We ran DFT-PBEsol on a neutral Sr monovacancy in tetragonal Sr2RuGaN in P4/mmm (30 atoms per supercell) and found that its density of states within about 0.4 eV of the Fermi energy is 0.482 states/eV per atom. When trigonal Pt2InS3 in P-3m1 is calculated with DFT-r2SCAN, the length of lattice vector a is 7.228 Å.